Simulation summary

At the optB88-vdW level, PtHf₃ (space group P6₃/mmc) (at a pressure of 5 GPa) shows a mean density of states in a window of roughly ±0.2 eV centred on E_F of 1.008 states/eV per atom.
At the rev-vdW-DF2 level, silver shows a mean density of states in a window of roughly ±0.2 eV centred on E_F of 0.268 states/eV per atom, a Fermi velocity averaged over the Fermi surface of 14.11 10⁵ m/s, a Hill shear modulus of 31.00 GPa, a Young's modulus (Voigt–Reuss–Hill average) of 84.67 GPa, a c11 of 126.9 GPa and a c12 of 94.08 GPa. In the lab, it shows a shear modulus of 30 GPa (bulk), a Young's modulus of 80 GPa (bulk), a C11 of 124 GPa (fcc, 298 K) and a C12 of 92 GPa (fcc).
At the TPSS level, TaTiGe₂Si₂ (space group F222) shows a mean density of states in a window of roughly ±0.2 eV centred on E_F of 0.287 states/eV per atom.
According to DFT-LDA, Nb₂PbBaO₆ (space group P4/mmm) has a mean density of states in a window of roughly ±0.2 eV centred on E_F of 0.286 states/eV per atom.
At the DFT (PBE) level, MoW (space group Cmmm) (+0.75% isotropic strain within the (010) plane) shows a mean density of states in a window of roughly ±0.2 eV centred on E_F of 0.543 states/eV per atom, a Fermi velocity averaged over the Fermi surface of 7.584 10⁵ m/s and an average in-plane normal stress (+ tensile, − compressive) of 3.405 GPa.
At the TPSS level, TaNbTi₂Si₄ (space group Pmmm) shows a mean density of states in a window of roughly ±0.2 eV centred on E_F of 0.523 states/eV per atom.
According to DFT (PBEsol), W₄Nb (space group Fmmm) (uniaxial [010] strain of -3%) has a mean density of states in a window of roughly ±0.2 eV centred on E_F of 0.416 states/eV per atom, an E_strained − E_unstrained of 16.41 meV/atom and a uniaxial stress σ (positive in tension) of -10.63 GPa.
At the PW91 level, WZrN₂ (space group P6̄m2) shows a mean density of states in a window of roughly ±0.2 eV centred on E_F of 0.226 states/eV per atom and a Fermi velocity averaged over the Fermi surface of 2.855 10⁵ m/s.